ωB97M-V//r²SCAN+rVV10 predicts that the reaction Hf-O-H* + Ti(OMe)4 → Hf-O-Ti(OMe)3* + MeOH (next cycle's ligand exchange; following O-H* + HfCl4 → O-HfCl3* + HCl and then O-HfCl3* + H2O → O-HfCl2(OH)* + HCl and then O-HfCl2(OH)* + H2O → O-HfCl(OH)2* + HCl and then O-HfCl(OH)2* + H2O → O-Hf(OH)3* + HCl; the grafted Hf is bonded to one O and one OH of the surface) on hydroxylated α-cristobalite SiO$_{2}$(101) with 4.9 single silanols per nm² (1.63 nm² surface cell) (remark: not checked against measurements) has a reactant adsorption energy (negative if bound) of -2.15 eV, an energy of the separated products relative to the separated reactants of -0.94 eV, a pre-desorption reaction energy, from separated reactants to adsorbed products of -2.02 eV and a desorption energy of the volatile product of 1.08 eV.
r²SCAN+rVV10 predicts that the etch step (*Si)2(*SiH)SiH + H2O2(g) → (*Si)2SiH(OH) + *SiH(OH) (H2O2 breaking the Si-Si dimer bond) on Si(100) 2×1 with both atoms of every dimer bearing one H (1.18 nm² surface cell) (remark: not checked against measurements) has a reactant adsorption energy before reaction (negative means binding) of -0.25 eV and a lowest reaction energy found among the sites, separated reactants to product of -5.28 eV.